First-principles data

With harmonic transition-state theory on RPBE//rev-vdW-DF2, we obtain for the fragmentation of adsorbed SiH₃Cl into adsorbed SiH₂Cl and one hydrogen adatom on the Si-terminated (112) face of tetragonal WSi₂ with silicon predeposited at an areal density of 9.6 atoms/nm² (A = 1.24 nm²) (remark: the surface itself rearranges) a log10 of the reverse reaction rate per site in s⁻¹ at unit coverages and 300 °C of 2.3 and a base-10 logarithm of the reactive sticking coefficient at 300 °C of -8.4.
With HSE06 on r²SCAN geometries, we obtain for a recoil event initiated on the aluminum sublattice of cubic aluminum arsenide (space group No. 216) (primary knock-on atom with 4 bonds to As, initial kinetic energy 17.2 eV, directed along [1 1 0.17], 28° from head-on with a bonded neighbor, aimed 0.5 Å wide of the Al atom 4.0 Å ahead, one 144-atom simulation at 0 K) (remark: not checked against measurements) an excess potential energy ΔE_pot over the pristine lattice at the trajectory's highest-energy snapshot of 13.50 eV.
Calculations on a C atom (in C5H2F6O2; bonded to 2 C and O) of reacted hexafluoroacetylacetone (enol) (turned into C5H3F6O3 (with OH from the slab, on Ge)) on Ge(100)-(2×1):H,OH with one of each on every dimer and all OH along the same edge of the row (at a coverage of 0.78/nm²) with r²SCAN ΔSCF on r²SCAN+rVV10 geometries (remark: its lab check passed, but had no case like this; other products may be lower; less sure, as electrons probably drifted into a level that the hole pulls down) yield an EB(C 1s) (adsorbate-free surface E_vac = 0, calibrated to one experimental line) of 291.76 eV.
With r²SCAN+rVV10, we obtain for one Ar atom in Y₂O₃ glass (most stable site in a single supercell, center 1.84 Å from the nearest unperturbed host atom, shortest guest–host distance d(Ar–O) = 2.61 Å, static) (remark: a learned potential made the glass; bonds of the glass change) a harmonic vibrational frequency of the guest's highest mode with the glass atoms frozen of 240 cm-1, a harmonic vibrational frequency of the guest's 2nd highest mode with the glass atoms frozen of 150 cm-1 and a rigid-host harmonic frequency ω of guest mode 3 (in descending order of frequency) of 110 cm-1.
With r²SCAN+rVV10//rev-vdW-DF2, we obtain for the reaction Mo(acac)3* + O* → Mo(CH3C(O)CC(CH3)O)(acac)2* + OH* on Mo(110) precovered with 6.8 O per nm² (1.75 nm² cell, acac: acetylacetonate) (remark: the same calculation in rev-vdW-DF2 missed its lab check on clean surfaces' barriers; close to its periodic image, so may depend on the cell's size; the clean surface's cell may differ in width) a ΔETS relative to the clean surface (gas-phase reference for both) of 2.81 eV.
Calculations on C on Si's site next to interstitial Na in α-quartz SiO2 (space group P3221) (charge 0, spin 1/2, about C1 symmetry, nucleus: O with 1 C at 1.38 Å, 1 Si at 1.65 Å and 1 Na at 2.28 Å, 1.38 Å from the atom with the most spin) with PBEsol on HSE06 geometries yield a ¹⁷O Fermi contact term of -10.5 MHz, an anisotropic ¹⁷O hyperfine coupling constant b (A∥ = a + 2b) of -14.7 MHz, a ¹⁷O quadrupole coupling constant of -8.59 MHz and a net unpaired spin inside the atomic Voronoi polyhedron of 0.083 electrons.
With RPBE on rescaled rev-vdW-DF2 geometries, we obtain for subsurface interstitial F under the stepped Ir(211) surface (the most weakly bound atom of an adsorbed layer of 5.5 F atoms/nm² (4 per cell), with the others left on the surface, most stable site up to 2.15 Å deep) (remark: the same calculation in rev-vdW-DF2 missed its lab check on pure metals; a host atom moved far off its site; metastable, as a structure with a displaced host atom lies lower) a ΔE vs. F(ads) of 4.93 eV.
With r²SCAN with semicore states, we obtain for a Zn atom (bonded to 4 O at 1.90 to 2.14 Å) in a-In-Zn-O (cation ratio In:Zn = 1:2) (defect-free, melt-quenched sample 5) (remark: such values missed their lab check; a learned potential made the glass) a C_Q(⁶⁷Zn) of 26.1 MHz.
With HSE06 ΔSCF on r²SCAN+rVV10 geometries, we obtain for a C atom (bonded to H, 2 C and Ru; one of 7 alike) of intact adsorbed Ru(EtCp)2 on fluorine-terminated m-HfO₂(001) with a bridging F density of 7.6 nm⁻² (at a coverage of 0.95/nm²) (remark: its lab check passed, but had no case like this; one of several forms of this termination; the surface is metastable, as it has a lower form) an EB(C 1s) (adsorbate-free surface E_vac = 0, calibrated to one experimental line) of 290.03 eV.
Calculations on a Zn–vacancy defect pair (Zn_Al–V_O) in alpha-aluminum oxide (charge +2, spin 1/2, about C1 symmetry, nucleus: O with 3 Al at 1.85 to 1.99 Å and 1 Zn at 1.90 Å, 3.87 Å from the atom with the most spin, mean of 2 alike) with r²SCAN on HSE06 geometries yield a ¹⁷O quadrupole coupling constant of -5.01 MHz and a net unpaired spin inside the atomic Voronoi polyhedron of 0.167 electrons.
With harmonic transition-state theory on RPBE//rev-vdW-DF2, we obtain for I loss from cyclo[C(CH₂CH₃)(SiI₃)CHCHCHCH]* to the surface, giving cyclo[C(CH₂CH₃)(SiI₂)CHCHCHCH]* + I*, on Co/Si-terminated CoSi₂(110) (remark: further bonds break past the saddle) a log10 of the reverse reaction rate per site in s⁻¹ at unit coverages and 300 °C of 3.4 and a base-10 logarithm of the reactive sticking coefficient at 300 °C of -10.4.
Calculations on an O atom (bonded to 2 Ga and 1 Zn; 2.97 Å from the defect) at interstitial H (charge -1; as a hydroxyl; nearest metals Zn at 2.5 Å, Ga at 2.5 Å, Zn at 2.5 Å, Ga at 2.6 Å and Ga at 3.0 Å) in a-Ga-Zn-O (cation ratio Ga:Zn = 1:1) with HSE06 on r²SCAN geometries (remark: such values missed their lab check; a learned potential made the glass; metals trap two of the electrons; includes a lasting rearrangement of the glass) yield a nuclear quadrupole coupling constant C_Q of ¹⁷O of 5.32 MHz.
With ωB97M-V/SMD//B3LYP-D4, we obtain for intermediate IM2 in the Ge-Si bond-breaking reaction of OH⁻(aq) with the SiGe model cluster GeH₂F-SiH₃ (3 further explicit waters, etchant at 1 mol/L, associative path; at this point: with the bond broken and a new group on the center) an IAO charge on the central Ge atom of 1.23 e, an IAO atomic charge on the departing Si atom of -0.27 e and a Ge-O WBO (newly formed bond) of 0.81.
Calculations on Si substituting for Al at the coincidence interface of Al3Sc(111) with Si-terminated 3C-SiC(111) (solute on an Al site 1.3 Å from the interface, one per 1.16 nm², 4:13 cell match, 13.9° rotation, SiC strain 4.1% and 4.1%) with r2SCAN meta-GGA (remark: not checked against measurements; an idealized interface, with no sites tried inside the SiC) yield an energy of the segregated solute minus that of the solute on a substitutional site in bulk Al₃Sc of -0.43 eV.
With PBEsol on HSE06 geometries, we obtain for a N–N defect pair (N_O–N_O) in hexagonal lanthana (space group No. 164) (charge -1, spin 1/2, on the O site with 6 La at a mean 2.73 Å and the O site with 4 La at a mean 2.39 Å, about Cs symmetry, nucleus: O with 4 La at 2.37 to 2.45 Å, 3.07 Å from the atom with the most spin) (remark: this charge is never the stable one) a ¹⁷O Fermi contact term of -2.33 MHz, an anisotropic ¹⁷O hyperfine coupling constant b (A∥ = a + 2b) of -4.06 MHz, a ¹⁷O quadrupole coupling constant of -0.70 MHz and a net unpaired spin inside the atomic Voronoi polyhedron of 0.028 electrons.
Calculations on a Mo-on-In substitution in bixbyite indium(III) oxide (space group No. 206) (charge +2, spin 1/2, on the In site with 6 O at a mean 2.19 Å, about C2 symmetry, nucleus: In with 6 O at 2.10 to 2.30 Å, 3.87 Å from the atom with the most spin, mean of 2 alike) with DD-PBE0 on HSE06 geometries yield a ¹¹⁵In nuclear quadrupole coupling constant of -163 MHz and a net unpaired spin inside the atomic Voronoi polyhedron of 0.001 electrons.